Simulation summary

Within PBE0-D3(BJ), the gas-phase reaction Ir(C5Me5)(cod) → Ir(C5Me5) + cod (cod: 1,5-cyclooctadiene) is found to have a d$_{min}$(Ir-C) to the leaving ligand in the reactant of 2.091 Å, a longest iridium-carbon distance to the departing ligand in the reactant of 2.106 Å, a cumulative Wiberg-Mayer bond order of the leaving ligand to the remaining fragment of 2.23, a sum of Bader atomic charges over the leaving ligand in the reactant of -0.39 e and an electronic dissociation energy to unrelaxed fragments of 712 kJ mol⁻¹.
the gas-phase reaction IrCp(C2H4)2 → IrCp(C2H4) + C2H4 was studied in PBE0-D3(BJ), where its d$_{min}$(Ir-C) to the leaving ligand in the reactant equals 2.101 Å, its longest iridium-carbon distance to the departing ligand in the reactant equals 2.108 Å, its cumulative Wiberg-Mayer bond order of the leaving ligand to the remaining fragment equals 1.17, its sum of Bader atomic charges over the leaving ligand in the reactant equals -0.20 e and its electronic dissociation energy to unrelaxed fragments equals 343 kJ mol⁻¹.